Simulation summary

At the r2SCAN+U level, KCaMnO4 in Cm, monoclinic shows a site magnetic moment (max.) of 1.54 Bohr magnetons, a net magnetization of 0.00 T and an energy of the lowest non-ferromagnetic order relative to the ferromagnetic state of -2 meV per magnetic atom.